LDA predicts that a sheet of CdI₂ (cadmium iodide) in No. 164 (4L) has an electron affinity of 4.23 eV.

HSE06 gives a (11-20) slab of Pd₂La₂SiAs in No. 187 (slab thickness = 4.3 Å) (remark: doubtful: it includes the strain energy of another functional's geometry) a surface energy of 1.20 J/m2.

MACE-MPA-0 (machine-learned potential) predicts that Mo₃Ta₂ in No. 123 has a volume of 16.6 Å³/atom.

r2SCAN predicts that a Cu dopant on a Ca site (Cu(Ca)) (site 2 of 2) in AgScCa₂Te₄ in No. 10 (1 out of 8) has a lattice constant a of 7.443 Å, a lattice constant b of 4.330 Å, a lattice constant c of 7.609 Å, a mean distance from the doped site to its 6 nearest neighbours of 2.913 Å and a change in volume per atom of -2.379 %.

HSE06 predicts that Fe5Co6Al in Immm has a calculated band gap of 0.00 eV.

PBEsol+DMFT predicts that Mn₂CaNAs in No. 63 has a largest lasting moment of a d shell in the paramagnet of 4.344 μB and a largest instantaneous moment of a d shell of 4.420 μB.

SCAN+rVV10 predicts that HfS₂Br₂ in No. 12 has a hole mass (harmonic mean over directions) of 2.357 m_e.

PBEsol predicts that a Bi dopant on a Si site (Bi(Si)) (site 1 of 4) in ordered Ge₀.₇₅Si₀.₂₅ in No. 156 (1 out of 12) has a calculated gap between filled and empty levels of 0.000 eV.

PBEsol predicts that FeCaBa₂O₆ in No. 225 has a volume of 13.6 Å³/atom.

r2SCAN+rVV10 gives RhZrAs in No. 157 (remark: doubtful: the average over energy may be far from the value at the Fermi level itself, and can even change the other way) a density of states within about 0.4 eV of the Fermi level of 0.502 states/eV per atom.

PBEsol+DMFT gives a sheet of VZr₃Se₈ in No. 166 (1L nanosheet) a calculated band gap of 0.00 eV.

PET-OMat-S (machine-learned potential) gives SnCo₇FeTa₃ in No. 160 an elastic constant C44 of 64.15 GPa, a highest zone-centre vibration of the computed cell of 363.6 cm⁻¹, an energy of mixing from Ta3Fe8Sn and Ta3Co8Sn in the R3m structure of 0.586 meV/atom, a Poisson's ratio (Hill average) of 0.313, a longitudinal speed of sound in a polycrystal of 4.932 km/s and a transverse speed of sound in a polycrystal of 2.574 km/s.

PBEsol gives NiCo₂Fe₃ in No. 99 a density of states within about 0.2 eV of the Fermi level of 1.309 states/eV per atom, a spin polarisation near the Fermi level of -19.46 %, a shear modulus (Hill average) of 52.55 GPa, a Young's modulus (Hill average) of 142.5 GPa, an elastic constant C11 of 337.8 GPa and an elastic constant C12 of 66.63 GPa.

PBEsol gives a neutral vacant S site (Va(S)) (site 2 of 2) in SnSTe in No. 5 (24 atoms per supercell) a density of states within about 0.4 eV of the Fermi level of 0.329 states/eV per atom.

r2SCAN gives a neutral Sc-on-In antisite (site 1 of 2) in NaScIn2Cl6 in R3 (30-atom cell) (remark: doubtful: the cells may be in different spin or electronic states, so their differences needn't come from the stated change) a net spin moment of the cell of 0.000 μB and a largest spin moment on one atom of 0.483 μB.

AM05 predicts that a (010) slab of Zn₂Cd₃S₃Te₂ in No. 8 (slab thickness = 8.3 Å) has an electron affinity of 3.63 eV.

r2SCAN+D3(BJ) predicts that a (110) slab of SnPdScLi in No. 216 (slab thickness = 4.6 Å) has an electron affinity of 2.80 eV.

LDA gives V4W3Mn in P4/mmm a density of states within about 0.4 eV of the Fermi level of 0.694 states/eV per atom.

HSE06 gives LaCs₃I₆ in No. 84 a calculated widest gap near the Fermi level of 4.350 eV and a calculated gap between filled and empty levels of 4.350 eV.

r2SCAN+D3(BJ)-ATM gives a neutral vacant Te site (Va(Te)) (site 1 of 2) in CuBa₂TeO₆ in No. 12 (40 atoms per supercell) a net spin moment of the cell of 2 μB and a largest spin moment on one atom of 0.659 μB.

HSE06 predicts that a Mg dopant on a Na site (Mg(Na)) in ordered Cs₁.₅Na₁.₅As in No. 166 (1 out of 12) has a calculated widest gap near the Fermi level of 0.546 eV and a calculated gap between filled and empty levels of 0.000 eV.

HSE06 predicts that a neutral native O interstitial (Oᵢ) in CdSr₂O₃ in No. 71 (30 atoms per supercell) has a calculated widest gap near the Fermi level of 3.431 eV and a calculated gap between filled and empty levels of 3.431 eV.

r2SCAN gives Np₂Na₆O₇N in No. 8 (intermediate pair) (remark: doubtful) a calculated widest gap near the Fermi level of 0.580 eV.

HSE12s gives TaRhCu2 in I-4m2 a density of states within about 0.4 eV of the Fermi level of 0.469 states/eV per atom.